{"compound": "amorphous Si3N4 with 4.3 NH2 and 4.3 NH per 100 Å² of surface", "system": "reaction [C2H3O2]* + WF6 → F* + [C2H3O2]WF5 at a full inhibitor layer of acetic acid (bound by AcOH + NH2* → C2H3O2* + NH3; 4.3 per nm²), less one molecule per cell,, 1.16 nm² cell", "method": "r2SCAN+rVV10", "remark": "not checked against measurements; its edge-sharing tetrahedra may be unusually reactive; one patch of a glass that a learned potential made; the slab has a lower form", "reaction energy from the separated reactants to the separated products [eV]": -0.14}